First-principles data

- YMoO3 [Pnma]: r2SCAN meta-GGA ΔE_f -2.81 eV atom⁻¹
- CsCe(BO3)F2 [P-1]: r2SCAN+rVV10 ΔE_f -3.19 eV atom⁻¹
- YScO2(O2) [C2/m], spin-unpolarized: r2SCAN meta-GGA ΔE_f -3.15 eV atom⁻¹
- Cr2ZnGe [P21], no spin: r2SCAN meta-GGA ΔE_f 0.30 eV atom⁻¹